gaseous Ru(OMe)2, name: dimethoxoruthenium by ωB97M-V//ωB97X-D3(BJ) -> weight of Ru-centered 4d orbitals in the vertical-ionization hole orbital 44 %, weight of O-centered 2p orbitals in the vertical-ionization hole orbital 33 %, weight of Ru-centered 5s orbitals in the vertical-ionization hole orbital 15 %, weight of H-centered 1s orbitals in the vertical-ionization hole orbital 4 %, root-mean-square orbital radius r_rms of the electron removed by vertical ionization 1.7 Å